Computed values

reaction Al(CH3CH(CH2)CH3)Cl* → Al(CH3CH(CH2)CH3)* + Cl* on Al/Cu-terminated θ-CuAl2(101) / harmonic transition-state theory on r²SCAN+rVV10//rev-vdW-DF2 (remark: the same calculation in rev-vdW-DF2 missed its lab check on barriers) / log10 of the forward rate constant in s⁻¹ at 200 °C 10.3 / log10 of the forward rate constant in s⁻¹ at 300 °C 10.8 / log10 of the forward rate constant in s⁻¹ at 400 °C 11.1 / log10(k_rev/s⁻¹) at 300 °C, per site at unit coverages 9.3
dissociation of adsorbed CHCHCCHCH2CHC into adsorbed CCHCH2CHCCHC and H on Pt(111) / harmonic transition-state theory on r²SCAN+rVV10//rev-vdW-DF2 (remark: the same calculation in rev-vdW-DF2 missed its lab check on barriers) / log10 of the forward rate constant in s⁻¹ at 200 °C 6.3 / log10 of the forward rate constant in s⁻¹ at 300 °C 7.6 / log10 of the forward rate constant in s⁻¹ at 400 °C 8.4 / log10(k_rev/s⁻¹) at 300 °C, per site at unit coverages 6.8
reaction NO* → N* + O* on Al-terminated D023-ZrAl3(110) / harmonic transition-state theory on rev-vdW-DF2 (remark: this method missed its lab check on barriers) / log10 of the forward rate constant in s⁻¹ at 200 °C 11.9 / log10 of the forward rate constant in s⁻¹ at 300 °C 12.1 / log10 of the forward rate constant in s⁻¹ at 400 °C 12.3 / log10(k_rev/s⁻¹) at 300 °C, per site at unit coverages -18.3
conversion of adsorbed cyclic CCHCHCHCH into adsorbed CHCHCHCHC on Mo5Si3(110) with Si termination / harmonic transition-state theory on rev-vdW-DF2 (remark: this method missed its lab check on barriers) / log10 of the forward rate constant in s⁻¹ at 200 °C 2.8 / log10 of the forward rate constant in s⁻¹ at 300 °C 4.5 / log10 of the forward rate constant in s⁻¹ at 400 °C 5.8 / log10 k_b(300 °C) in s⁻¹, backward reaction 4.7
surface reaction HCHO* → HCO* + H* over Rh(111) in the presence of 1.9 adsorbed acac groups per nm², 1.57 nm² cell, acac: acetylacetonate / harmonic transition-state theory on RPBE//rev-vdW-DF2 / log10 of the forward rate constant in s⁻¹ at 200 °C 12.9 / log10 of the forward rate constant in s⁻¹ at 300 °C 12.9 / log10 of the forward rate constant in s⁻¹ at 400 °C 13.0 / log10(k_rev/s⁻¹) at 300 °C, per site at unit coverages 8.9
the reaction MoO(OH)I2* → MoO2I2* + H* on Mo(111) / harmonic transition-state theory on RPBE//rev-vdW-DF2 / log10 of the forward rate constant in s⁻¹ at 200 °C 1.1 / log10 of the forward rate constant in s⁻¹ at 300 °C 3.2 / log10 of the forward rate constant in s⁻¹ at 400 °C 4.6
surface reaction CH3C(O)CHCCH2(ads) → CH3C(O)CHCCH(ads) + H(ads) on ScSi(010) with mixed Sc/Si termination (c < a < b) / harmonic transition-state theory on rev-vdW-DF2 (remark: this method missed its lab check on barriers) / log10 of the forward rate constant in s⁻¹ at 200 °C 4.9 / log10 of the forward rate constant in s⁻¹ at 300 °C 6.3 / log10 of the forward rate constant in s⁻¹ at 400 °C 7.3 / log10(k_rev/s⁻¹) at 300 °C, per site at unit coverages 5.1 / log10 of the reactive sticking coefficient at 300 °C 0.0
formation of SiH2Cl* and H* from SiH3Cl* on the Co/Si-terminated CoSi(100) slab with CH2CHCH2 preadsorbed at a surface density of 3.4 nm⁻², 1.17 nm² surface supercell / harmonic transition-state theory on optB88-vdW//rev-vdW-DF2 (remark: the same calculation in rev-vdW-DF2 missed its lab check on clean surfaces' barriers; the layer rearranges into a higher form than its reference, and a lower one may exist; it may split as it lands) / log10 of the forward rate constant in s⁻¹ at 200 °C 11.3 / log10 of the forward rate constant in s⁻¹ at 300 °C 11.6 / log10 of the forward rate constant in s⁻¹ at 400 °C 11.8
reaction Ni(CH2CHCH2)(Cp)* → Ni(CH2CHCH)(Cp)* + H* on Ni-terminated δ-Ni2Si(100) (axes b < a < c) precovered with 3.8 Cl per nm², 1.05 nm² surface supercell / harmonic transition-state theory on rev-vdW-DF2 (remark: this method missed its lab check on clean surfaces' barriers; the layer rearranges into a higher form than its reference, and a lower one may exist; the barrier may be too high, as the path starts above the reactants' lowest state; may be too fast, as any rise to the separated fragments isn't counted) / log10 of the forward rate constant in s⁻¹ at 200 °C 9.7 / log10 of the forward rate constant in s⁻¹ at 300 °C 10.5 / log10 of the forward rate constant in s⁻¹ at 400 °C 11.0
step Ru(acac)2(CO)2* → Ru(CH3C(O)CHC(CH2)O)(acac)(CO)2* + H* on the (0001) face of ruthenium precovered by 23.9 B atoms per nm², 1.59 nm² cell, acac: acetylacetonate / harmonic transition-state theory on r²SCAN+rVV10//rev-vdW-DF2 (remark: the same calculation in rev-vdW-DF2 missed its lab check on clean surfaces' barriers; the surface itself rearranges; the search may have missed a lower arrangement of the layer; may be too fast, as any rise to the separated fragments isn't counted) / log10 of the forward rate constant in s⁻¹ at 200 °C -0.9 / log10 of the forward rate constant in s⁻¹ at 300 °C 1.4 / log10 of the forward rate constant in s⁻¹ at 400 °C 3.0 / log10 of the reactive sticking coefficient at 300 °C -2.0
the reaction Al(acac)I* → AlI* + acac* on Al-terminated Ni2Al3(10-11), acac: acetylacetonate / harmonic transition-state theory on r²SCAN+rVV10//rev-vdW-DF2 (remark: the same calculation in rev-vdW-DF2 missed its lab check on barriers) / log10 of the forward rate constant in s⁻¹ at 200 °C 0.7 / log10 of the forward rate constant in s⁻¹ at 300 °C 3.0 / log10 of the forward rate constant in s⁻¹ at 400 °C 4.7 / log10(k_rev/s⁻¹) at 300 °C, per site at unit coverages 4.3
elementary step CH2NH2* → CHNH2* + H* at the Si/Ti-terminated (0001) surface of Ti5Si3 / harmonic transition-state theory on optB88-vdW//rev-vdW-DF2 (remark: the same calculation in rev-vdW-DF2 missed its lab check on barriers; the program warned about an electronic state; the barrier may be too low, as DFT didn't follow the whole path) / log10 of the forward rate constant in s⁻¹ at 200 °C 4.4 / log10 of the forward rate constant in s⁻¹ at 300 °C 6.0 / log10 of the forward rate constant in s⁻¹ at 400 °C 7.1 / log10(k_rev/s⁻¹) at 300 °C, per site at unit coverages -1.2
reaction CH4* → CH3* + H* on Ir(211) precovered with 8.2 CH3 per nm², 1.09 nm² surface supercell / harmonic transition-state theory on r²SCAN+rVV10//rev-vdW-DF2 (remark: the same calculation in rev-vdW-DF2 missed its lab check on clean surfaces' barriers; the barrier may be too high, as the path starts above the reactants' lowest state) / log10 of the forward rate constant in s⁻¹ at 200 °C -2.2 / log10 of the forward rate constant in s⁻¹ at 300 °C -0.2 / log10 of the forward rate constant in s⁻¹ at 400 °C 1.2 / log10(k_rev/s⁻¹) at 300 °C, per site at unit coverages 7.7 / log10 of the reactive sticking coefficient at 300 °C, neglecting site blocking by the layer -11.5
the reaction Ni(tmeda)(C2H5)Cl* + H* → Ni(tmeda)Cl* + C2H6* on Ni(111), tmeda: tetramethylethylenediamine / harmonic transition-state theory on optB88-vdW//rev-vdW-DF2 (remark: the same calculation in rev-vdW-DF2 missed its lab check on barriers; the barrier may be far too high, as the path may not begin at the reactant's lowest pose; only an estimate, as no saddle converged; further bonds break past the saddle) / log10 of the forward rate coefficient in s⁻¹ per surface site at 200 °C, for unit coverages of the reactants 7.0 / log10 of the forward rate coefficient in s⁻¹ per surface site at 300 °C, for unit coverages of the reactants 8.1 / log10 of the forward rate coefficient in s⁻¹ per surface site at 400 °C, for unit coverages of the reactants 8.9 / log10(k_rev/s⁻¹) at 300 °C, per site at unit coverages -0.7
decomposition of adsorbed MoF6 to adsorbed MoF5 and adsorbed F on silicon-terminated tetragonal MoSi2(112) with 14.5 preadsorbed fluorine atoms per square nanometer, 1.24 nm² surface supercell / harmonic transition-state theory on rev-vdW-DF2 (remark: this method missed its lab check on clean surfaces' barriers; the surface itself rearranges; the layer rearranges into a lower form than its reference; it may split as it lands; the layer has a lower arrangement that the search missed; counts from the reactant's rearranged layer; the top may be too high, as its layer is in a higher form than the reactant's; may include a further rebuilding of the surface; no saddle was found on the path) / log10 of the forward rate constant in s⁻¹ at 200 °C 10.7 / log10 of the forward rate constant in s⁻¹ at 300 °C 11.1 / log10 of the forward rate constant in s⁻¹ at 400 °C 11.5
the reaction Ru(EtCp)2* → Ru(cyclo[C(CHCH3)CHCHCHCH])(EtCp)* + H* on Al-terminated RuAl(100) precovered with 1.9 CH3CH(CH2)CH3 per nm², 1.61 nm² cell / harmonic transition-state theory on rev-vdW-DF2 (remark: this method missed its lab check on clean surfaces' barriers; may be too fast, as any rise to the separated fragments isn't counted) / log10 of the forward rate constant in s⁻¹ at 200 °C 0.8 / log10 of the forward rate constant in s⁻¹ at 300 °C 2.8 / log10 of the forward rate constant in s⁻¹ at 400 °C 4.2
H transfer to the surface (SiHI2* → SiI2* + H*) on the Si-terminated Mo3Si(110) slab with a preadsorbed N layer of 14.8 atoms nm⁻², 1.35 nm² surface supercell / harmonic transition-state theory on r²SCAN+rVV10//rev-vdW-DF2 (remark: the same calculation in rev-vdW-DF2 missed its lab check on clean surfaces' barriers; the surface itself rearranges; the layer rearranges into a lower form than its reference; the layer has a lower arrangement that the search missed; counts from the reactant's rearranged layer; the top may be too high, as its layer is in a higher form than the reactant's; may include a further rebuilding of the surface) / log10 of the forward rate constant in s⁻¹ at 200 °C 6.9 / log10 of the forward rate constant in s⁻¹ at 300 °C 8.1 / log10 of the forward rate constant in s⁻¹ at 400 °C 8.9
reaction Al(N(CH3)2)* → Al* + N(CH3)2* on Al/Rh-terminated RhAl(110) precovered with 15.8 Al per nm², 1.01 nm² surface supercell / harmonic transition-state theory on RPBE//rev-vdW-DF2 (remark: the surface itself rearranges) / log10 of the forward rate constant in s⁻¹ at 200 °C 9.4 / log10 of the forward rate constant in s⁻¹ at 300 °C 10.1 / log10 of the forward rate constant in s⁻¹ at 400 °C 10.6 / log10(k_rev/s⁻¹) at 300 °C, per site at unit coverages 13.1
elementary step CH3C(CH2)N* → CH3CN* + CH2* over the Si termination of CoSi2(111) in the presence of preadsorbed cobalt (2.7 atoms/nm²), 1.12 nm² surface supercell / harmonic transition-state theory on optB88-vdW//rev-vdW-DF2 (remark: the same calculation in rev-vdW-DF2 missed its lab check on clean surfaces' barriers) / log10 of the forward rate constant in s⁻¹ at 200 °C -0.1 / log10 of the forward rate constant in s⁻¹ at 300 °C 2.3 / log10 of the forward rate constant in s⁻¹ at 400 °C 4.0 / log10(k_rev/s⁻¹) at 300 °C, per site at unit coverages 6.0
WO(C2H5)F3* → WOF3* + C2H5* on W(110) / harmonic transition-state theory on r²SCAN+rVV10//rev-vdW-DF2 (remark: the same calculation in rev-vdW-DF2 missed its lab check on barriers) / log10 of the forward rate constant in s⁻¹ at 200 °C 6.5 / log10 of the forward rate constant in s⁻¹ at 300 °C 7.7 / log10 of the forward rate constant in s⁻¹ at 400 °C 8.6 / log10(k_rev/s⁻¹) at 300 °C, per site at unit coverages -1.7
reaction Hf(NH3)Cp2Cl* → Hf(NH2)Cp2Cl* + H* on Hf/N-terminated HfN(100) / harmonic transition-state theory on r²SCAN+rVV10//rev-vdW-DF2 (remark: the same calculation in rev-vdW-DF2 missed its lab check on barriers) / log10 of the forward rate constant in s⁻¹ at 200 °C 4.8 / log10 of the forward rate constant in s⁻¹ at 300 °C 6.3 / log10 of the forward rate constant in s⁻¹ at 400 °C 7.3 / log10(k_rev/s⁻¹) at 300 °C, per site at unit coverages -19.0
reaction Sc(CH3)Cp2* + H* → ScCp2* + CH4* on Al/Sc-terminated Al3Sc(111) / harmonic transition-state theory on rev-vdW-DF2 (remark: this method missed its lab check on barriers; an adsorbate's ring lies on the surface, and has nearly left its metal; the barrier may be far too high, as the path may not begin at the reactant's lowest pose) / log10 of the forward rate coefficient in s⁻¹ per surface site at 200 °C, for unit coverages of the reactants -1.0 / log10 of the forward rate coefficient in s⁻¹ per surface site at 300 °C, for unit coverages of the reactants 1.7 / log10 of the forward rate coefficient in s⁻¹ per surface site at 400 °C, for unit coverages of the reactants 3.6
reaction Cu(hfac)(vtms)* + O* → Cu(vtms)* + CF3C(O)2CHC(CF3)O* on Cu(111), hfac: hexafluoroacetylacetonate, vtms: vinyltrimethylsilane, SiC5H12 / harmonic transition-state theory on r²SCAN+rVV10//rev-vdW-DF2 (remark: the same calculation in rev-vdW-DF2 missed its lab check on barriers; only an estimate, as no saddle converged) / log10 of the forward rate coefficient in s⁻¹ per surface site at 200 °C, for unit coverages of the reactants 5.5 / log10 of the forward rate coefficient in s⁻¹ per surface site at 300 °C, for unit coverages of the reactants 6.6 / log10 of the forward rate coefficient in s⁻¹ per surface site at 400 °C, for unit coverages of the reactants 7.4 / log10(k_rev/s⁻¹) at 300 °C, per site at unit coverages 6.9
reaction Cu(acac)* → Cu* + acac* on Al/Cu-terminated η2-CuAl(001) (axes b < c < a), acac: acetylacetonate / harmonic transition-state theory on RPBE//rev-vdW-DF2 / log10 of the forward rate constant in s⁻¹ at 200 °C 12.6 / log10 of the forward rate constant in s⁻¹ at 300 °C 13.0 / log10 of the forward rate constant in s⁻¹ at 400 °C 13.1 / log10(k_rev/s⁻¹) at 300 °C, per site at unit coverages 8.2